Calculated properties

InGaAlN3 (#156) was studied in DFT-PBE (remark: doubtful), where its mean high-frequency relative permittivity equals 7.087 and its directionally averaged long-wavelength refractive index equals 2.662.
Within PBE+D3(BJ), In4GaSb2P3 (#8) (remark: doubtful: it includes the strain energy of another functional's geometry) is found to have an enthalpy of mixing ΔH_mix from the Imm2 end members In4GaP5 and In4GaSb5 of 43.44 meV per atom.
Within DFT-PBE, the neutral O vacancy in anatase hafnium(IV) oxide (supercell of 30 atoms, under oxygen-rich conditions) is found to have an E_f of 6.66 eV.
CrGe2S3 (#71) was studied in DFT-PBEsol, where its mean atomic volume equals 17.7 A^3/atom.
Within HSE06@PBE, the (10-11) surface of corundum-type diindium trioxide (#167) (9.2 Å thick film) is found to have a theoretical smallest direct gap of 2.191 eV. Measurements on bulk In2O3 (bixbyite, Ia-3) find a band gap of 2.93 eV.
Within optB88-vdW, tantalum(IV) selenide (#194) is found to have a density of states within about 0.2 eV of the Fermi energy of 0.823 states/eV per atom.
Ni-site Al (next to 6 Co, 4 Fe and 2 Ni) in Fe2Co3Ni3 (#69) (Al doping level: 16.7%) was studied in DFT-PBE, where its density of states within about 0.4 eV of the Fermi energy equals 0.913 states/eV per atom, its spin polarisation of the electronic states near the Fermi level equals -41.37 %, its net spin magnetization integrated over the cell equals 21.93 Bohr magnetons and its largest local magnetic moment (spin contribution) equals 2.600 Bohr magnetons.
Nb2CN (#44) was studied in DFT-r2SCAN, where its lattice parameter a equals 3.004 Å, its unit-cell edge length b equals 5.721 Å and its c-axis length equals 5.204 Å.